Computed values

## PtSSe/PtS2 heterobilayer (PtSSe on top, Se-Pt-S from the bottom) with the top layer slid 1/6 of the long cell diagonal from AbC CbA stacking, ABC notation read from the bottom, anion planes capitalized, common strained lattice, AbC AcB reached at 1/3
r2SCAN+rVV10 results
remark: not checked against measurements
total energy relative to the AbC AcB stacking: 67.72 meV per unit cell
spacing of the atomic planes bounding the van der Waals gap: 3.487 angstrom
dipole potential step (upper vacuum relative to lower vacuum): -618.5 mV

## antiparallel homobilayer of MgBr2 in which the upper layer is offset from AbC CbA stacking by 1/6 of the long diagonal of the unit cell, sites lettered from the bottom, anions in capitals, AbC AcB is at 1/3
r2SCAN+rVV10 results
remark: not checked against measurements
total energy relative to the AbC AcB stacking: 32.29 meV per unit cell
spacing of the atomic planes bounding the van der Waals gap: 3.639 angstrom
dipole potential step (upper vacuum relative to lower vacuum): -0.7 mV

## antiparallel bilayer of CdI2-type PbCl2 in AbC CbA stacking, site order: bottom to top, uppercase = anion
HSE06-D3(BJ) on r2SCAN+rVV10 geometries results
remark: not checked against measurements; sensitive to the layer spacing, which this method didn't relax
total energy relative to the AbC AcB stacking: 119.01 meV per unit cell

## bilayer of ZrSSe (Se-Zr-S from the bottom) on ZrSSe (S-Zr-Se from the bottom) midway between AbC AcB and AbC BaC stacking, site order: bottom to top, uppercase = anion
HSE06-D3(BJ) on r2SCAN+rVV10 geometries results
remark: not checked against measurements; sensitive to the layer spacing, which this method didn't relax
total energy relative to the AbC AcB stacking: 21.64 meV per unit cell

## antiparallel bilayer CdBr2 halfway between the AbC AcB and AbC BaC stackings, site order: bottom to top, uppercase = anion
optB86b-vdW results
remark: not checked against measurements; sensitive to the choice of valence shells
total energy relative to the AbC AcB stacking: 14.13 meV per unit cell
spacing of the atomic planes bounding the van der Waals gap: 3.258 angstrom

## an antiparallel bilayer of MgBr2 on HfSe2 with its upper layer shifted 1/6 of the cell's long diagonal from AbC CbA stacking, sites lettered from the bottom, anions in capitals, strained to a common lattice, AbC AcB is at 1/3
r2SCAN+rVV10 results
remark: not checked against measurements
total energy relative to the AbC AcB stacking: 38.43 meV per unit cell
spacing of the atomic planes bounding the van der Waals gap: 3.598 angstrom
dipole potential step (upper vacuum relative to lower vacuum): 93.6 mV

## a bilayer of PtSSe (Se-Pt-S from the bottom) on SnS2 midway between AbC AcB and AbC BaC stacking, sites lettered from the bottom, anions in capitals, strained to a common lattice
LDA results
remark: not checked against measurements
total energy relative to the AbC AcB stacking: 26.75 meV per unit cell
spacing of the atomic planes bounding the van der Waals gap: 2.987 angstrom
dipole potential step (upper vacuum relative to lower vacuum): -702.8 mV

## antiparallel bilayer of CdI2-type ZnCl2 on HfS2 midway between AbC AcB and AbC BaC stacking, registry given bottom first, anions in caps, strained to a shared lattice constant a
LDA results
remark: not checked against measurements
total energy relative to the AbC AcB stacking: 15.93 meV per unit cell
spacing of the atomic planes bounding the van der Waals gap: 3.047 angstrom
dipole potential step (upper vacuum relative to lower vacuum): 109.3 mV